Calculated properties

DFT (PBEsol) gives HfTaMn2 (P4/mmm) a near-Fermi-level density of states (DOS, window half-width ≈ 0.2 eV) of 0.821 states/eV per atom, a mean Fermi velocity ⟨v_F⟩ of 3.628 10⁵ m/s, a spin polarization around the Fermi energy of -9.17 %, an arithmetic mean of the Voigt and Reuss shear moduli of 91.30 GPa, a modulus of elasticity (Hill average) of 239.6 GPa and an elastic modulus C11 of 397.8 GPa.